Computed values

r2SCAN molecular dynamics predicts that one impact of a neutral 15 eV Ar atom on single layer of MoS2 (incident along the normal, aimed at a point 0.1 Å from the highest Mo atom, on a line that passes 1.77 Å from S at the top and 1.80 Å from S at the top, slab at 0 K, depths below the host's highest atom, negative above it) (remark: one trajectory, not a mean) has a projectile depth d(t = 1.3 fs) of -3.29 Å, a projectile depth d(t = 8.9 fs) of -2.64 Å, a projectile depth d(t = 16.7 fs) of -1.99 Å, a projectile depth d(t = 25.1 fs) of -1.35 Å, a projectile depth d(t = 31.5 fs) of -0.98 Å and a projectile depth d(t = 43.4 fs) of -0.66 Å.
PBEsol on r2SCAN geometries predicts that the model's 17 O atoms bonded to two Zr and one Ti in the monoclinic ZrO2(010) in a stack of monoclinic ZrO2(010) between TiN(001) electrodes with 5.5 more O per nm² (remark: atoms' shifts narrowly missed their lab check; one small model of the interface; the shift's zero is unsure by a few tenths of an eV) has a mean initial-state O 1s binding energy relative to its average 3 to 5.5 Å from the metal electrode in (010)-oriented monoclinic ZrO2 of -0.06 eV, a lowest oxygen 1s binding-energy shift excluding final-state screening, referred to the average photoemission line in monoclinic-phase ZrO2(010) between 3 and 5.5 Å from the metal of -0.38 eV and an O 1s initial-state CLS, maximum (ref. mean line in m-ZrO2(010), 3–5.5 Å from metal) of 0.15 eV.